First-principles data

We ran PBE on ScSi2TaO8 (space group I-4m2) (-2% uniaxial strain along [001]) and found that its mean transverse strain ε_trans is 0.622 %.
We ran PBE on wurtzite BN (-2.4% uniaxial strain along [11-20]) and found that its mean transverse strain ε_trans is 0.220 %.
When LiNO3 (space group R-3c) (+1.5% uniaxial strain along [11-20]) is calculated with PBEsol, the mean transverse strain ε_trans is -0.323 %.
We ran PBEsol on ordered Cd0.4Zn0.6Se0.2Te0.8 (space group R3m) (-1.6% uniaxial strain along [1-100]) and found that its mean transverse strain ε_trans is 0.501 %.
When In2GaSbAs2 (space group P3m1) (-1.6% uniaxial strain along [0001]) is calculated with PBEsol, the mean transverse strain ε_trans is 0.422 %.
We ran PBE on AlB2-type MgB2 (+4.5% uniaxial strain along [1-100]) and found that its mean transverse strain ε_trans is -0.459 %.
We ran PBEsol on SnSSe (space group R3m) (-1.6% uniaxial strain along [1-100]) and found that its mean transverse strain ε_trans is 0.389 %.
We ran PBEsol on Co3NiCu (space group R3m) (+1.6% uniaxial strain along [0001]) (remark: doubtful) and found that its mean transverse strain ε_trans is -0.313 %.
We ran LDA on Mn3Pt (space group P63/mmc) (+1.5% uniaxial strain along [1-100]) and found that its mean transverse strain ε_trans is -0.381 %.
When dreyerite (BiVO4) (-1.2% uniaxial strain along [110]) is calculated with PBE, the mean transverse strain ε_trans is 0.502 %.
When TaWMo2C4 (space group P-6m2) (-1.5% uniaxial strain along [1-100]) is calculated with PBEsol, the mean transverse strain ε_trans is 0.620 %.
When ordered AlAs0.5Sb0.5 (space group R3m) (-1% uniaxial strain along [11-20]) is calculated with r2SCAN, the mean transverse strain ε_trans is 0.237 %.
We ran PBE on chalcopyrite CuAlS2 (-2% uniaxial strain along [001]) and found that its mean transverse strain ε_trans is 0.788 %.
We ran PBEsol on HfZnO3 (space group R32) (+1.5% uniaxial strain along [0001]) and found that its mean transverse strain ε_trans is -0.394 %.
We ran PBEsol on Sc4CdPb (space group P-6m2) (+3% uniaxial strain along [1-100]) and found that its mean transverse strain ε_trans is -0.976 %.
We ran PBEsol on HfCo6Ge6 (space group P6/mmm) (-1% uniaxial strain along [11-20]) and found that its mean transverse strain ε_trans is 0.226 %.